crystal  space group  case  theory  lattice constant a [Å]  lattice constant c [Å]  mean distance from the doped site to its 2 nearest neighbours [Å]  change in volume per atom [%]
Ga2Ru2YC  P4/mmm, no. 123  iron at the ruthenium position, 1 of 8 replaced  DFT (r2SCAN)  4.048  5.503  1.944  -1.318